Task: estimate the r²SCAN result for monoclinic Co3Ge2 (C2/m).
Answer: formation enthalpy 0.22 eV atom⁻¹

Task: estimate the r²SCAN result for α-As2BaZn2.
Answer: formation enthalpy -0.84 eV atom⁻¹

Q: What does r²SCAN give for orthorhombic Ga2MgNi (Cmcm)?
A: The formation enthalpy is -0.34 eV atom⁻¹.

Task: estimate the r²SCAN result for cubic BaGaO6SrTa (F-43m).
Answer: formation enthalpy -3.02 eV atom⁻¹

Q: What does r²SCAN give for hexagonal AlI3O9 (P63)?
A: The formation enthalpy is -0.86 eV atom⁻¹.

Q: What does r²SCAN give for ScHfN2 (R-3m)?
A: The formation enthalpy is -2.11 eV atom⁻¹.

Task: estimate the r²SCAN result for cubic AuF2Rb (Pa-3).
Answer: formation enthalpy -1.80 eV atom⁻¹

Task: estimate the r²SCAN+rVV10 result for Co3(AsO4)2 (R-3m).
Answer: formation enthalpy -1.32 eV atom⁻¹
When Co3(AsO4)2 (phase not stated) is measured, the formation enthalpy is -1864.3 kJ/mol (298.15 K).

Q: What does r²SCAN give for monoclinic AgInS6Sn2 (C2/m)?
A: The formation enthalpy is -0.52 eV atom⁻¹.

Q: What does PBE give for orthorhombic Te2W (Pnma)?
A: The formation enthalpy is -0.10 eV atom⁻¹.
Measurements on Te2W (Pmn21) find a formation enthalpy of -38 kJ/mol (single crystal, 298.15 K, fluorine combustion calorimetry).

Q: What does PBE give for tetragonal Pt5Sn5Ta4 (I-4)?
A: The formation enthalpy is -0.48 eV atom⁻¹.

Q: What does PBE give for tetragonal MgO4S (I41/amd)?
A: The formation enthalpy is -1.83 eV atom⁻¹.
In experiments on MgO4S (phase not stated), the formation enthalpy is -1279.1 kJ/mol, or -2.2094 eV/atom (298 K).

Q: What does r²SCAN+rVV10 give for hexagonal ordered ZrI0.5Br1.5 (P-6m2)?
A: The formation enthalpy is -1.37 eV atom⁻¹.

Task: estimate the r²SCAN+rVV10 result for Cs4Cu2Cd5Se8 (P-42m).
Answer: formation enthalpy -0.91 eV atom⁻¹

Q: What does r²SCAN give for trigonal La4Mn (P-3m1)?
A: The formation enthalpy is 0.11 eV atom⁻¹.

Task: estimate the PBE result for NaCuHf2Se5 (Cmcm).
Answer: formation enthalpy -1.16 eV atom⁻¹

Task: estimate the r²SCAN result for Na2GeReO6 (P21/c).
Answer: formation enthalpy -1.81 eV atom⁻¹

Task: estimate the r²SCAN+U result for tetragonal CaCrLi2O4 (I-42m).
Answer: formation enthalpy -2.47 eV atom⁻¹

Task: estimate the PBE result for rhombohedral Rb4Sb2Zn (R-3m).
Answer: formation enthalpy -0.43 eV atom⁻¹

Task: estimate the r²SCAN result for RbAgCuF6 (C2/c).
Answer: formation enthalpy -1.91 eV atom⁻¹

Task: estimate the r²SCAN result for Fe2TiS4 (I-42m).
Answer: formation enthalpy -0.84 eV atom⁻¹

Q: What does PBE give for hexagonal AsNiY (P63/mmc)?
A: The formation enthalpy is -1.07 eV atom⁻¹.

Task: estimate the PBE result for orthorhombic F4Pb (F222).
Answer: formation enthalpy -1.80 eV atom⁻¹
In experiments on F4Pb (I4/mmm), the formation enthalpy is -225.1 kcal/mol, or -1.952 eV/atom (single crystal, 298 K).

Task: estimate the r²SCAN result for tetragonal Ir2Mg5Pt (I4/mcm).
Answer: formation enthalpy -0.41 eV atom⁻¹